DFT results

tetragonal niobium germanide Nb3Ge(110) slab (P42/n, No. 86); r²SCAN; workfunction: 3.69 eV
hexagonal lithium iridium silicide Li2IrSi3(21-30) slab (P63/mmc, No. 194); r²SCAN; workfunction: 4.13 eV
ZrCd2 (I4/mmm), (107) surface; PBEsol; workfunction: 4.03 eV
hexagonal tantalum molybdenum arsenide TaMoAs2(11-20) slab (P-6m2, No. 187); r²SCAN; workfunction: 4.47 eV
orthorhombic manganese nickel germanide MnNi2Ge3(101) slab (Pnma, No. 62); r²SCAN; workfunction: 4.63 eV
Ta2VRe2 (I4/mmm), (112) surface; r²SCAN; workfunction: 4.06 eV
orthorhombic Gd-Re-Co compound GdReCo(011) slab (Imma, No. 74); r²SCAN; workfunction: 2.87 eV
monoclinic Hf-Zr-Cu compound HfZrCu(40-1) slab (C2/m, No. 12); r²SCAN; workfunction: 3.82 eV
hexagonal Ti-Al compound TiAl5(11-22) slab (P6322, No. 182); r²SCAN; workfunction: 4.08 eV
monoclinic lithium yttrium sulfide LiY2S3(131) slab (C2/m, No. 12); r²SCAN; workfunction: 2.55 eV
monoclinic In-Bi compound In4Bi3(10-4) slab (P21/m, No. 11); r²SCAN+rVV10; workfunction: 4.22 eV
tetragonal Mg-Zn-Ga compound Mg2ZnGa(411) slab (I4/mcm, No. 140); r²SCAN; workfunction: 3.81 eV